Simulation summary

Compound  Space group  Case  Functional  Remark  Result
monoclinic hafnia  -  Si–S defect pair ($\mathrm{Si_{Hf}}$–$\mathrm{S_{O}}$)  r²SCAN  S_O–Si_Hf(+4) has rearranged away from the named sites; a level of S_O–Si_Hf may be missing  metastable transition level above valence band (+4/+3) 2.36 eV
monoclinic ordered Hf$_{0.5}$Zr$_{0.5}$O$_{2}$  Pc, monoclinic  Mg–F defect pair ($\mathrm{Mg_{Hf}}$–$\mathrm{F_{O}}$), ordered alloy  HSE06  the host may rearrange around F_O–Mg_Hf(+1)  metastable transition level above valence band (+1/0) 1.72 eV; metastable transition level below conduction band (+1/0) 3.86 eV
monoclinic zirconium dioxide  -  Y–Cl defect pair ($\mathrm{Y_{Zr}}$–$\mathrm{Cl_{O}}$)  r²SCAN  -  metastable transition level above valence band (+4/+3) -0.32 eV; metastable transition level above valence band (+1/0) -0.04 eV